At the r2SCAN level, Be6FeCr2Nb4 (R-3m) shows a shear modulus of 92 GPa and a Young's modulus of 226 GPa.
At the r2SCANh level, W2V2SrRa3O12 (R-3) shows a net moment of 0.00 μB/atom.